Simulation summary

Calculations on neutral Ag on the Cu site (Ag(Cu)) in intermetallic Pd3AgCu2 (No. 123) (pure-element reservoirs, 24-atom supercell) with MS-B86bl (remark: doubtful: it includes the strain energy of another functional's geometry) yield a formation energy E_f of 0.55 eV.